Simulation summary

When PtAg₃ [P-6m2] is calculated with HISS, the density of states within about 0.4 eV of the Fermi energy is 0.260 states/eV per atom.
We ran HSE06 on the (100) surface of Ni₆SnTeSe [I4mm] (d_slab = 3.7 Å) (remark: doubtful: it includes the strain energy of another functional's geometry) and found that its E_surf is 1.25 J/m2.
When a neutral missing silver atom (VAg) (site 3 of 3) in Ag₅Zn₂Ga₄ [P-1] (calculated in a cell of 33 atoms) is calculated with LDA, the density of states within about 0.4 eV of the Fermi energy is 0.284 states/eV per atom.
We ran r2SCAN on the (100) surface of BaCoAuP [P4/nmm] (d_slab = 3.8 Å) (remark: doubtful: it includes the strain energy of another functional's geometry) and found that its E_surf is 0.95 J/m2.